Q: What does HSE06 + SOC give for holes in Cd3ZnO4 [Cmmm]?
A: The Seebeck coefficient at 900 K and a carrier concentration of 1e+18 cm⁻³ is 536 uV/K, the Seebeck coefficient at 900 K and a carrier concentration of 1e+19 cm⁻³ is 597 uV/K, the Seebeck coefficient at 900 K and a carrier concentration of 1e+20 cm⁻³ is 404 uV/K and the Seebeck coefficient at 900 K and a carrier concentration of 1e+21 cm⁻³ is 216 uV/K.